Calculated properties

Formula  Symmetry  Method  Remark  Magnetic moment per atom [μ_B/atom]
PrOs4B4  P42/n  r²SCAN  4f moments left out  0.0
Li3S8Sn3  R-3m, rhombohedral  r2SCAN+rVV10  -  0.1
C4LuSc2Tc  Immm, orthorhombic  r²SCAN  -  0.0
N3O10RbTi  P2_1, monoclinic  r2SCAN+rVV10  -  0.0